{"compound": "zinc-blende GaAs", "space_group": "F-43m", "system": "Cr at the Ga position, charge state 0, 3 unpaired spins, defect concentration 1e20 cm⁻³, at 300 K in the relaxation time approximation", "method": "r2SCAN + T-matrix and Boltzmann transport", "remark": "this method missed its lab check; leaves out scattering by the defect's spin or reorientation; rough, as its electronic state depends on the k-points", "vibrational frequency below which modes carry 50% of the phonon heat flux [THz]": 2.6, "phonon MFP Λ at κ_cum/κ_L = 50% [nm]": 43}
{"compound": "alpha-Ga2O3", "space_group": "R-3c", "system": "interstitial Zn, charge +2, no free-carrier scattering, 1e20 defects/cm³, 300 K, relaxation-time approximation", "method": "r2SCAN + T-matrix and Boltzmann transport", "remark": "this method missed its lab check on dopants that give free carriers; the defect's scattering is probably a little low", "vibrational frequency below which modes carry 50% of the phonon heat flux [THz]": 2.3, "phonon MFP Λ at κ_cum/κ_L = 50% [nm]": 63}
{"compound": "zinc-blende BN", "system": "C interstitial, defect charge -1, spin moment 1 μ_B, 1×10²⁰ defects per cm³, 300 K, BTE-RTA, phonon-electron scattering not included", "method": "r2SCAN + T-matrix and Boltzmann transport", "remark": "this method missed its lab check on dopants that give free carriers; the defect's scattering is probably a little low; leaves out scattering by the defect's spin or reorientation", "vibrational frequency below which modes carry 50% of the phonon heat flux [THz]": 6.3, "phonon MFP Λ at κ_cum/κ_L = 50% [nm]": 410}
{"compound": "4H-SiC", "system": "Ta at the C position, 4H polytype, Ta displaced from the quasi-cubic C site into a vacancy-interstitial-like configuration, q = +3, defect density 1e20 cm^-3, without phonon-carrier scattering, within the RTA at 300 K", "method": "r2SCAN + T-matrix and Boltzmann transport", "remark": "this method missed its lab check on dopants that give free carriers; the defect's scattering is probably a little low", "vibrational frequency below which modes carry 50% of the phonon heat flux [THz]": 2.1, "phonon MFP Λ at κ_cum/κ_L = 50% [nm]": 1200}